1. the gas-phase protolysis Ru(acac)3 + HI → Ru(acac)2I + Hacac, Hacac: acetylacetone (enol), acac: acetylacetonate: transition-state theory with Eckart tunneling on ωB97M-V//ωB97X-D3(BJ) (remark: this method missed its lab check on rates) base-10 logarithm of the high-pressure-limit probability of reaction per collision at 100 °C -13.1, base-10 logarithm of the high-pressure-limit probability of reaction per collision at 200 °C -11.4, base-10 logarithm of the high-pressure-limit probability of reaction per collision at 300 °C -10.2, base-10 logarithm of the high-pressure-limit probability of reaction per collision at 400 °C -9.4
2. gas-phase ion-pair formation e⁻ + YCp2(SiH3) → YCp2⁺ + SiH3⁻ + e⁻: B2GP-PLYP-D3(BJ)//ωB97X-D3(BJ) (remark: not checked against measurements) 0 K thermochemical limit for the reaction 6.34 eV
3. Al3Ir [P6_3/mmc], free-standing 0.43 nm diameter [2-1-10] nanowire, 4-atom Al3Ir repeat unit: r2SCAN meta-GGA fractional coordination loss 1 − ⟨Z⟩/Z_bulk of the ideal cut (neighbors within 3.06 Å) 57 %, fraction of undercoordinated atoms in the ideal bulk-cut structure 100 %
4. Rh(EtCp)(cod) adsorbed on Rh(100), cod: 1,5-cyclooctadiene: optB88-vdW//rev-vdW-DF2 (remark: the same calculation in rev-vdW-DF2 missed its lab check on binding energies; an adsorbed state has a lower form, perhaps behind a barrier) harmonic free energy of adsorption at 10 Pa and 200 °C -0.68 eV, harmonic free energy of adsorption at 10 Pa and 300 °C -0.40 eV, harmonic free energy of adsorption at 10 Pa and 400 °C -0.12 eV
5. H_i in a-In-Ta-O (In:Ta = 5:1), +1 charge state, Ta–OH–In hydroxyl, d(Ta–O) = 2.13 Å, d(In–O) = 2.19 Å, d(H···O) = 1.62 Å to the next O: r2SCAN meta-GGA (remark: a learned potential made the glass; this method's wavenumbers just missed their lab check) harmonic vibrational frequency of the O-H stretch 3009 1/cm, d(O–H) 0.998 Å, net charge on H by Bader partitioning 0.61 e
6. α-AlF3(01-12) at its sixfold site, reaction Al* + 3 F* + SiI4(g) → Al vacancy + AlF2I(g) + SiFI3(g) at a top Al atom (originally bonded to 6 F), 1.92 nm² cell: r2SCAN+rVV10 (remark: this method missed its lab check on which materials etch) energy of the overall reaction per atom removed 5.51 eV
7. amorphous Ta2O5 with 4.7 OH per nm², Cl atom (in AlCl; bonded to Al) of the adsorbed product of the step O-H* + O-AlMeCl* → (O)2AlCl* + CH4 (earlier: AlMe2Cl monomer binds at O-H and loses Me as CH4), coverage 0.79 per nm²: r2SCAN+rVV10 (remark: one small patch, and a learned potential made the glass; the surface is metastable, as it has a lower form; the product may have lower forms) d(Cl–Al) 2.11 Å, height relative to the topmost heavy atom of the surface before adsorption 0.5 Å
8. a-GaZnO (Ga:Zn = 5:1), Ga atom (neighbours O at 1.85, 1.88, 1.90 and 1.94 Å; nearest metal Ga at 2.87 Å; 3.09 Å from the defect) at interstitial H (charge +1; as a hydroxyl; nearest metals Ga at 2.4 Å, Zn at 2.5 Å, Ga at 3.0 Å, Ga at 3.1 Å and Ga at 3.2 Å): LAK on r2SCAN geometries (remark: such values missed their lab check; a learned potential made the glass) NQCC C_Q for Ga-71 33.1 MHz, η (EFG) 0.13
9. amorphous 2:3:1 indium-gallium-zinc oxide, O atom (bonded to 2 In and 1 Ga; 2.82 Å from the defect) at an O vacancy (charge +2; the missing O was bonded to 1 In and 2 Ga; nearest metals Ga at 2.2 Å, In at 2.2 Å, Ga at 2.8 Å, Zn at 3.0 Å and In at 3.1 Å): HSE06 on r2SCAN geometries (remark: such values missed their lab check; a learned potential made the glass) C_Q (e²qQ/h) of ¹⁷O 6.01 MHz
10. amorphous HfO2 with 6.7 OH per nm², band of the rock of CH3 bonded to Si (the highest in wavenumber of 3 such; 3 modes per cell) at the reacting site after the step O-H* + SiMe3(NMe2) → O-SiMe3* + HNMe2, 1.2 nm² cell: rev-vdW-DF2 (remark: not checked against measurements; one small patch, and a learned potential made the glass; the product may have lower forms) per-cell infrared absorption intensity for light polarized normal to the surface 31 km/mol
11. reaction Ru(C2H5)Cp(CO)2* → Ru(cyclo[CCHCHCHCH])(C2H5)(CO)2* + H* on Ru(0001) precovered with 10.1 O per nm², in-plane cell area 1.59 nm²: rev-vdW-DF2 (remark: this method missed its lab check on clean surfaces' barriers) activation energy from the adsorbed reactant 1.24 eV
12. amorphous 4:1:1 indium-gallium-zinc oxide, O atom (neighbours Ga at 1.83 Å (which has 4 O), In at 2.15 Å (4 O), In at 2.15 Å (5 O); 2.47 Å from the defect) at interstitial H (charge -1; as H on metal; nearest metals In at 1.9 Å, In at 2.0 Å, In at 2.7 Å, In at 2.9 Å and In at 3.5 Å): HSE06 ΔSCF on r2SCAN geometries (remark: not checked against measurements; a learned potential made the glass; usually not the lowest form at this charge; without the cell's charged background, about 0.2 eV higher per unit of positive charge) core-electron binding energy shift ΔCEBE of O 1s from the O mean in the defect-free film -0.09 eV
13. silicon, Se_Si–Se_Si pair, charge +1, spin 1/2, about D3d symmetry, nucleus: Si with 4 Si at 2.35 to 2.37 Å, 3.74 Å from the atom with the most spin, mean of 12 alike: r2SCAN on HSE06 geometries (remark: probably depends on the cell's size; sensitive to the k-mesh) atomic spin population (Voronoi partitioning) 0.008 electrons
14. Ru2Si [Pnma], free-standing 0.87 nm diameter [100] nanowire, 24-atom Ru16Si8 repeat unit: r2SCAN meta-GGA (remark: not checked against measurements; partly reconstructed from the ideal cut) E − E_bulk per atom at 0 K 0.978 eV/atom, excess energy per unit nominal surface area at 0 K 2.61 J m-2
15. Zr-substituted GaN (P63mc, Ga-site dopant fraction 2.78%, dopant concentration 1.2×10²¹ cm⁻³), periodic dopants in charge state q = 0, undoped lattice parameters from r2SCAN, w/o SOC: TASK on r2SCAN geometries (remark: not checked against measurements) height of the Fermi level above the conduction band bottom in the undoped crystal with the same free-electron density and a uniform neutralising background 1.334 eV
16. indium phosphide, Ir_In, charge +2, atom: P with 1 Ir at 2.27 Å and 3 In at 2.66 Å, 2.3 Å from the defect: HSE06 ΔSCF on r2SCAN geometries (remark: such values missed their lab check, which had only other elements; one k-point can split like atoms by about 0.3 eV) P 2p core-level shift relative to the perfect crystal 1.12 eV
17. a-InZnO (In:Zn = 5:1), O atom (bonded to 4 In; 3.28 Å from the defect) at an O vacancy (charge +2; the missing O was bonded to 1 In and 2 Zn; nearest metals In at 2.2 Å, Zn at 2.3 Å, Zn at 2.5 Å, In at 3.2 Å and In at 3.7 Å): LAK on r2SCAN geometries (remark: such values missed their lab check; a learned potential made the glass) C_Q (e²qQ/h) of ¹⁷O 2.92 MHz
18. gas-phase reaction Nb(CH3O)F4 + CH3OH → Nb(CH3O)2F3 + HF: transition-state theory with Eckart tunneling on ωB97M-V//ωB97X-D3(BJ) (remark: this method missed its lab check on rates; overstated, as the saddle lies below the reactants) log10 of the high-pressure-limit rate constant (cm³ molecule⁻¹ s⁻¹) at 100 °C -14.8, log10 of the high-pressure-limit rate constant (cm³ molecule⁻¹ s⁻¹) at 200 °C -14.8, log10 of the high-pressure-limit rate constant (cm³ molecule⁻¹ s⁻¹) at 300 °C -14.7, log10 of the high-pressure-limit rate constant (cm³ molecule⁻¹ s⁻¹) at 400 °C -14.7
19. amorphous 5:1:6 indium-gallium-zinc oxide, O atom (bonded to 2 In and 2 Zn; to 1 In and 3 Zn without the defect; 2.29 Å from the defect) at an O vacancy with one H 2.7 Å away (charge -1; as H on metal; the missing O was bonded to 1 In and 3 Zn; the metals nearest to the vacant site are Zn at 1.6 Å, Zn at 1.8 Å, In at 2.0 Å, Zn at 2.2 Å and Zn at 3.1 Å): HSE06 on r2SCAN geometries (remark: such values missed their lab check; a learned potential made the glass; it may ionize in a larger cell; metals trap two of the electrons, and in HSE06 such forms are almost never as stable as charge +1) C_Q (e²qQ/h) of ¹⁷O 2.99 MHz
20. β-Si3N4(10-10) slab terminated by 4.5 NH2 and 4.5 NH per square nanometer of surface, Cl atom (bonded to Zr; one of 2 alike) of intact adsorbed ZrCl4, adsorbate coverage of 0.76 per nm²: r2SCAN ΔSCF on r2SCAN+rVV10 geometries (remark: not checked against measurements) ΔBE(Cl 2p3/2) vs. Cl bonded to Zr in ZrCl4(g) -3.76 eV, initial-state contribution to the chlorine 2p3/2 chemical shift from chlorine bonded to zirconium in ZrCl4 vapour -2.77 eV, final-state contribution to the Cl 2p3/2 core-level shift relative to Cl bonded to Zr in gas-phase ZrCl4 -0.99 eV
21. Na/In co-substituted ZnO in the layered hexagonal phase, kept flat, with cation-site fractions of 8.33% and 8.33%, respectively, zero stress, one Zn40Na4In4O48 special quasirandom structure (SQS): r2SCAN+rVV10 ECN of O 4.4, mean bond distance of O to its bonded neighbours 2.046 Å
22. wet chemical oxidation of the Ga-P bond in GaP (cluster model Ga(OH)2(H2O)-PH2) by aqueous Cl2, stepwise oxidation mechanism, 3 additional explicit waters, etchant concentration 1 mol/L: PBE0-D3(BJ)/SMD//B3LYP-D4 (remark: this method missed its lab check; no saddle was found, so a constrained structure stands in for it; includes the metal's uptake of water; the metal may hold too few waters) ΔG(TS1) relative to the separated reactants, P-Cl bond forming and Cl-Cl bond breaking, 25 °C -4.0 kJ/mol
23. the aqueous equilibrium [Ru(C3H2O4)(H2O)4] + H2O ⇌ [Ru(C3H2O4)(OH)(H2O)4]⁻ + H⁺, ligand, in any protonation state: malonate: ωB97M-V/SMD//B3LYP-D4 with no outer waters and a literature proton hydration energy (remark: this method missed its lab check; the method's mean absolute error on like measurements is 4.1 log units) negative base-10 logarithm of the acid dissociation constant at 25 °C 15.6, standard Gibbs free energy of reaction at 25 °C 88.9 kJ/mol
24. amorphous 1:2:1 indium-gallium-zinc oxide, O atom (neighbours Ga at 1.80 Å (which has 4 O), Zn at 1.89 Å (4 O), In at 2.05 Å (5 O)), sample from quench run 5, no defects, structurally rearranged to lower energy, line broadening of 1 eV, absolute energy scale set by the measured peak of ZnO: r2SCAN with a full core hole (remark: such values missed their lab check; a learned potential made the glass) oxygen K-edge XAS onset (0.25 Mb cross-section threshold) 532.05 eV, normalized first moment of the O K-edge XAS spectrum over 528–548 eV 538.84 eV, X-ray absorption peak energy E_p (O K edge, 1st of 2 peaks) 534.7 eV, photon energy of O K-edge absorption peak 2 of 2 538.9 eV